Within PBE, BaGeF6 (R-3m) (+2.4% biaxial strain in the (0001) plane, other dimensions held) (remark: without LO-TO splitting) is found to have a highest phonon wavenumber at q = 0 (without LO–TO splitting) of 581 cm-1.